Compound	Space group	Case	Method	Remark	Result
zinc-blende GaP	F-43m	Al migration by the interstitial mechanism, path: the lowest for long-range travel, charge +1	DFT (PBEsol)	a rival form or path lies close; not checked against measurements	lowest principal value of the saddle's elastic dipole less the ground state's orientation average (positive if it expands the crystal) -1.8 eV; middle principal value of the saddle's elastic dipole less the ground state's orientation average (positive if it expands the crystal) -1.8 eV; highest principal value of the saddle's elastic dipole less the ground state's orientation average (positive if it expands the crystal) 8.7 eV
cyclo[CCHCH(O)CHCHCH](ads) + O(ads) → cyclo[CCCH(O)CHCHCH](ads) + OH(ads) on Mo(321)	-	-	rev-vdW-DF2	this method missed its lab check	activation barrier from the separately adsorbed reactants 1.17 eV
the reaction SiCl4* → SiCl3* + Cl* on Si/Ti-terminated C54-TiSi2(131) (axes a < b < c)	-	-	harmonic transition-state theory on rev-vdW-DF2	this method missed its lab check on barriers	log10 of the forward rate constant in s⁻¹ (200 °C) 12.2; log10 of the forward rate constant in s⁻¹ (300 °C) 12.4; log10 of the forward rate constant in s⁻¹ (400 °C) 12.5; log10 of the backward rate constant in s⁻¹ (300 °C, per site at unit coverages) -10.3; log10 of the reaction probability per collision from the gas (300 °C) 0.0
P42/nmc-phase HfO<sub>2</sub> whose cation sites are 3.12% Sr and whose O sites are 1.56% vacant, the vacancies compensating the dopant	-	ε<sub>xx</sub> = ε<sub>yy</sub> = +1% referred to the polar phase's (111) plane, this phase's own lowest-energy orientation, one SQS realization, Hf<sub>31</sub>SrO<sub>63</sub>	DFT-LDA	the same calculation in r2SCAN+rVV10 missed its lab check; the tetragonal cell is distorted, and is tetragonal only on average	energy relative to the polar Pca21 film 29.6 meV per formula unit
Ta(NH)I<sub>4</sub>* + H* → Ta(NH)I<sub>3</sub>* + HI* on the N-terminated ε-TaN(10-11) surface	-	-	optB88-vdW//rev-vdW-DF2	the same calculation in rev-vdW-DF2 missed its lab check; a much lower path may exist; a reactant or product has no intact minimum	activation barrier from the separately adsorbed reactants 2.93 eV
single gas-phase pair of neutral B and Al atoms	-	lowest-lying state found, unrestricted orbitals	scalar-relativistic r²SCAN	-	net number of unpaired spins (0.3 Å apart) 2; net number of unpaired spins (0.35 Å apart) 2; net number of unpaired spins (0.4 Å apart) 2; net number of unpaired spins (0.45 Å apart) 2; net number of unpaired spins (0.5 Å apart) 2; net number of unpaired spins (0.6 Å apart) 2
cleavage of chlorine from surface-bound SiBr<sub>2</sub>Cl, with SiBr<sub>2</sub> and Cl both staying adsorbed, on tetragonal MoSi<sub>2</sub>(112) terminated by silicon	-	-	optB88-vdW//rev-vdW-DF2	the same calculation in rev-vdW-DF2 missed its lab check; the saddle has no imaginary mode on a rigid slab	activation barrier from the adsorbed reactant 0.32 eV
surface reaction HCHO_ads → HCO_ads + H_ads on single-crystal Ru(10-11)	-	-	optB88-vdW//rev-vdW-DF2	the same calculation in rev-vdW-DF2 missed its lab check	activation barrier from the adsorbed reactant 0.15 eV; energy of the transition state relative to the gas-phase reactant -1.70 eV
CHF=CH(g) dissociating to CHFC(g) and H(g)	-	parent molecule: 2-fluorovinyl radical	CCSD(T)//ωB97X-D3(BJ)	not checked against measurements	bond dissociation energy at 0 K 4.00 eV
Si(001)-(2×1) with all other surface sites capped by Cl	-	reaction Cl* + H* → HCl(g) (recombinative desorption) at the two atoms of one dimer (Si-Cl and Si-H), lateral cell area of 2.36 nm²	rev-vdW-DF2//r²SCAN+rVV10	not checked against measurements	reaction energy (to the separated products) 2.78 eV; reaction energy (to the adsorbed products, before desorption) 2.21 eV; desorption energy of the gaseous product 0.57 eV
dissociation step *CH<sub>2</sub>C(CH)CH<sub>2</sub> → *CH<sub>2</sub>CCH<sub>2</sub> + *CH on the (110) facet of IrAl terminated by both Al and Ir	-	-	RPBE//rev-vdW-DF2	-	activation barrier from the adsorbed reactant 0.63 eV
Ga-doped monoclinic Hf<sub>0.5</sub>Zr<sub>0.5</sub>O<sub>2</sub> (P21/c) with Ga on 18.8% of cation sites and charge-compensating vacancies on 4.69% of O sites	-	cell and ions relaxed to zero stress, single Hf<sub>13</sub>Zr<sub>13</sub>Ga<sub>6</sub>O<sub>61</sub> SQS cell	DFT (PBEsol)	not checked against measurements	shortest edge of the pseudocubic cell 5.102 Å; middle edge of the pseudocubic cell 5.120 Å; longest edge of the pseudocubic cell 5.279 Å
ZrO<sub>2</sub> (tetragonal, P42/nmc, (100) orientation) between the Si-terminated (001) faces of two CoSi<sub>2</sub> electrodes shorted together	-	8 cation planes thick, clamped to the polar phase's lattice, pseudocubic indices, fourfold axis in the plane along the polar phase's long axis, fluorite-type CoSi2 strained to fit the film, abrupt single-domain model, planes counted from an interface, mean of both sides	r²SCAN+rVV10	not checked against measurements; the film's middle turned polar	mean cation Bader charge in cation plane 1 2.45 e; mean cation Bader charge in cation plane 2 2.68 e; mean cation Bader charge in cation plane 3 2.68 e; mean cation Bader charge in cation plane 4 2.68 e
rutile TiO2 with 2 Al for Ti and 1 O vacancy in 16 formula units	-	lowest arrangement found, (101) film clamped to the lattice of RuO2, space group P1	DFT-LDA	not checked against measurements; the rutile cell can't hold a distortion that may lower it; for one orientation of the dopants	strain energy relative to the stress-free cell 9.3 meV per formula unit; mean in-plane stress (positive if tensile) -3.6 GPa; strain imposed on the film's plane through the basal lattice constant (positive if tensile) -2.33 %; strain imposed on the film's plane through lattice constant c (positive if tensile) 5.67 %
antiparallel ZrSe<sub>2</sub> homobilayer with the stacking sequence AbC AcB	-	under +2% biaxial strain, stacking listed bottom to top, anions in uppercase	DFT-LDA	not checked against measurements	interlayer spacing between the facing atomic planes 2.933 Å; electrostatic potential step (vacuum above minus below) 95.0 mV; interlayer shear mode of rigid layers 13.4 cm-1; interlayer breathing mode of rigid layers 34.2 cm-1; mean electrostatic potential at the upper layer's atoms minus the lower's 78.1 mV
4H-SiC	P63mc	Mg on Si's site, 4H polytype, charge +1, spin 3/2, on the quasi-cubic site of Si, about C3v symmetry, nucleus: C with 4 Si at 1.88 to 1.90 Å, 2.93 Å from the atom with the most spin, mean of 3 alike	PBEsol on HSE06 geometries	-	isotropic ¹³C hyperfine coupling a 2.77 MHz; axial ¹³C hyperfine coupling b (A∥ = a + 2b) 1.76 MHz; net spin on the atom (in its Voronoi cell) 0.052 electrons
tetragonal P42/nmc Hf<sub>0.5</sub>Zr<sub>0.5</sub>O<sub>2</sub>	-	cell and ions relaxed to zero stress, single Hf<sub>16</sub>Zr<sub>16</sub>O<sub>64</sub> SQS cell	r²SCAN+rVV10	this method missed its lab check; functionals disagree widely	mean static permittivity (at fixed strain) 60.2; lowest principal static permittivity (at fixed strain) 17.6; middle principal static permittivity (at fixed strain) 81.0; highest principal static permittivity (at fixed strain) 81.8
InGaZnO<sub>4</sub> (amorphous)	-	O atom (bonded to 1 In, 2 Ga and 1 Zn; 3.82 Å from the defect) at interstitial H (charge -1; as H on metal; nearest metals Zn at 1.7 Å, Ga at 1.9 Å, In at 3.0 Å, In at 3.3 Å and Zn at 3.4 Å)	HSE06 on r²SCAN geometries	such values missed their lab check; a learned potential made the glass; usually not the lowest form at this charge	quadrupole coupling C_Q of ¹⁷O -2.50 MHz
monoclinic (P21/c) ZrO2 with uncompensated vacancies on 3.12% of the O sites	-	clamped to the polar phase's (001) plane at +2% biaxial strain, in its own lowest orientation, Zr32O62 cell	DFT-LDA	not checked against measurements; the gap is narrow, which makes responses unsure	mean static permittivity (at fixed strain) 20.1; static permittivity normal to the film (at fixed strain, with its long axis in the film's plane and its twofold axis in the film's plane) 22.9; mean optical permittivity 6.19; lowest principal static permittivity (at fixed strain) 16.7; middle principal static permittivity (at fixed strain) 20.7; highest principal static permittivity (at fixed strain) 22.9
free-standing (001) slab of polar orthorhombic (Pca21) Hf<sub>0.5</sub>Zr<sub>0.5</sub>O<sub>2</sub> with 3 cation layers	-	polar c axis, layer-by-layer Hf/Zr ordering, coverage of 2 H<sub>2</sub>O on each face with 1 H⁺ relocated from the positive to the negative face, both per 26 Å²	r²SCAN+rVV10	not checked against measurements	effective coordination number in cation layer 1 (counted from the polarization's positive face) 6.8; effective coordination number in cation layer 2 (counted from the polarization's positive face) 6.7; effective coordination number in cation layer 3 (counted from the polarization's positive face) 6.8
reaction Hacac* → acac* + H* on Ru/Si-terminated CsCl-type RuSi(110)	-	Hacac: acetylacetone (enol), acac: acetylacetonate	RPBE//rev-vdW-DF2	the reactant is unbound in this method, so this means little	activation barrier from the adsorbed reactant 0.55 eV
amorphous GaZnO_x (Ga/Zn = 5/1)	-	O atom (neighbours Ga at 1.83 Å (which has 3 O), Zn at 1.91 Å (5 O), Zn at 1.97 Å (4 O); 3.34 Å from the defect) at an O vacancy (charge +1; the missing O was bonded to 3 Ga; nearest metals Ga at 1.8 Å, Ga at 1.9 Å, Ga at 2.5 Å, Zn at 3.1 Å and Ga at 3.4 Å)	r2SCAN meta-GGA	a learned potential made the glass; this form is never the stable one in HSE06	net s spin on the atom (in its PAW sphere) 0.005 electrons; net p spin on the atom (in its PAW sphere) 0.057 electrons
clean TiN(100) surface	-	full inhibitor layer of butanoic acid (bound by nPrCOOH → C4H7O2* + ½ H2), in-plane cell area 1.78 nm², areal density of 5.6 molecules/nm²	rev-vdW-DF2//r²SCAN+rVV10	r2SCAN+rVV10 missed its lab check on layers' densities and losses; its electronic state is in doubt	mean reaction energy per molecule -2.31 eV; reaction energy of putting back the most weakly held molecule -1.82 eV
zinc blende GeSi	-	Au atom occupying a Ge lattice site, modeled as ordered, q = -1 defects at 1E20/cm³, no phonon scattering by electrons or holes	HSE06 (partly with r²SCAN force constants) + T-matrix and Boltzmann transport	the same calculation in r2SCAN missed its lab check on dopants that give free carriers; rough, as its electronic state depends on the k-points; the real, disordered material conducts heat much less well; the force constants are rough	lattice thermal conductivity at 300 K (free paths limited by boundaries to 20 nm) 6.94 W/(m K); lattice thermal conductivity at 300 K (free paths limited by boundaries to 100 nm) 12.2 W/(m K); lattice thermal conductivity at 300 K (free paths limited by boundaries to 1000 nm) 17.0 W/(m K)